HSEsol gives Ca$_{7}$Ag$_{16}$CuTe$_{16}$ (Cm, monoclinic) an enthalpy of formation of -0.73 eV per atom. DFT-r2SCAN gives RuO2 (Pa-3) an enthalpy of formation of -1.12 eV per atom. As measured, RuO2 (tetragonal, P42/mnm) has a formation enthalpy of -305 kJ/mol (298 K). DFT-r2SCAN predicts that ZnOsO$_{4}$ (Cmmm, orthorhombic) has an enthalpy of formation of -1.25 eV per atom. DFT-r2SCAN gives U$_{2}$ScNi$_{9}$ (R3m, rhombohedral) (no spin) an enthalpy of formation of -0.24 eV per atom. DFT-r2SCAN predicts that Cu$_{6}$Ge (R$\bar{3}$m, rhombohedral) has an enthalpy of formation of 0.04 eV per atom. DFT-HSE06 predicts that SnVO$_{4}$ (I4$_{1}$md, tetragonal) has an enthalpy of formation of -2.09 eV per atom. DFT-r2SCAN predicts that HoTiGe (P4/nmm, tetragonal) has an enthalpy of formation of -0.82 eV per atom. DFT-r2SCAN predicts that cubic Laves phase ZrNi$_{2}$ has an enthalpy of formation of -0.39 eV per atom. r2SCAN+rVV10 predicts that LiScO2 (I41/amd) has an enthalpy of formation of -3.29 eV per atom. DFT-r2SCAN gives ZrGeSb (P4/nmm, tetragonal) an enthalpy of formation of -0.65 eV per atom. r2SCAN+U predicts that Ni$_{5}$O$_{8}$ (R$\bar{3}$m, rhombohedral) has an enthalpy of formation of -0.90 eV per atom. r2SCAN+rVV10 gives Na2Sn(OH)6 (P-3) an enthalpy of formation of -1.47 eV per atom.